Within DFT (LDA), monoclinic K2HgBr2Cl2 (C2/m) (remark: doubtful: it includes the strain energy of another functional's geometry) is found to have a K2HgCl4–K2HgBr4 mixing energy (C2/m endmembers as reference) of 2.447 meV/atom.